Computed values

a-SiO2 with a surface OH coverage of 4.1 per nm², (1,3-cyclohexadiene)(p-cymene)ruthenium adsorbed on a full inhibitor layer of (dimethylamino)trimethylsilane (bound by SiMe3(NMe2) + H* → SiC3H9* + C2H7N; 2.8 per nm²), less one molecule per cell,, simulation cell cross-section 1.45 nm² | HSE06-D3(BJ)//r2SCAN+rVV10 (remark: not checked against measurements; one patch of a glass that a learned potential made; the slab has a lower form) | molecular adsorption energy (negative if bound) -0.96 eV
amorphous HfO2 with 6.7 OH per nm², tetrakis(dimethylamido)hafnium adsorbed on a full inhibitor layer of 1,3-dimethylimidazol-2-ylidene (bound by IMe + H* → C5H9N2*; 0.8 per nm²), 1.19 nm² cell | HSE06-D3(BJ)//r2SCAN+rVV10 (remark: not checked against measurements; crowded by its periodic images; one patch of a glass that a learned potential made) | molecular adsorption energy (negative if bound) -2.13 eV
bare tungsten(110), N,N-dimethylaniline adsorbed, simulation cell cross-section 1.13 nm² | optB88-vdW//r2SCAN+rVV10 (remark: not checked against measurements) | molecular adsorption energy (negative if bound) -2.99 eV
bare cubic TaN(100), distorted, bis(2,4-dimethylpentadienyl)ruthenium adsorbed, simulation cell cross-section 1.54 nm² | RPBE//r2SCAN+rVV10 (remark: not checked against measurements; includes a rearrangement of the surface; its electronic state is in doubt; the adsorbed molecule has a nearly broken bond; the ideal slab's distortion is peculiar to this cell) | molecular adsorption energy (negative if bound) -1.21 eV
amorphous Si3N4 with 4.3 NH2 and 4.3 NH per nm², bis(ethylcyclopentadienyl)ruthenium adsorbed on a full inhibitor layer of benzotriazole (bound by benzotriazole + NH2* → C6H4N3* + NH3; 3.4 per nm²), 1.16 nm² cell | rev-vdW-DF2//r2SCAN+rVV10 (remark: not checked against measurements; one patch of a glass that a learned potential made; the slab has a lower form) | molecular adsorption energy (negative if bound) -0.63 eV
a-Ta2O5 with a surface OH coverage of 4.7 per nm², tricarbonyl(trimethylenemethane)ruthenium adsorbed on a full inhibitor layer of acetylacetone (enol) (bound by Hacac + OH* → C5H7O2* + H2O; 3.1 per nm²), less one molecule per cell,, simulation cell cross-section 1.27 nm² | r2SCAN+rVV10 (remark: not checked against measurements; one patch of a glass that a learned potential made; the slab has a lower form) | molecular adsorption energy (negative if bound) -0.87 eV
clean TiN (100) facet, MoO2Cl2 adsorbed on a full inhibitor layer of thiophene (bound by thiophene → C4H3S* + ½ H2; 3.9 per nm²), simulation cell cross-section 1.78 nm² | r2SCAN+rVV10 (remark: not checked against measurements; its electronic state is in doubt) | molecular adsorption energy (negative if bound) -1.89 eV
bare ruthenium(0001), HfI4 adsorbed on a full inhibitor layer of acetic acid (bound by AcOH → C2H3O2* + ½ H2; 7.6 per nm²), less one molecule per cell,, simulation cell cross-section 1.57 nm² | rev-vdW-DF2//r2SCAN+rVV10 (remark: not checked against measurements) | molecular adsorption energy (negative if bound) -0.40 eV